Simulation summary

Q: What does r2SCAN give for rhombohedral ordered Hg0.4Zn0.6S in R3m (+1% uniaxial strain along [11-20]) (remark: without LO-TO splitting)?
A: The ω_max(Γ) is 336 1/cm.